Simulation summary

At the DFT-HSE06 level, the complex formed by Co at an interstitial site and substitutional Sn in diamond cubic Si (charge +1, spin 1, about C2v symmetry, nucleus: Si with 4 Si at 2.35 to 2.39 Å and 1 Co at 2.76 Å, 2.76 Å from the atom with the most spin, mean of 4 alike) (remark: the isotropic part lacks core polarization) shows an isotropic ²⁹Si hyperfine coupling a of -7.78 MHz and an axial ²⁹Si hyperfine coupling b (A∥ = a + 2b) of -0.75 MHz.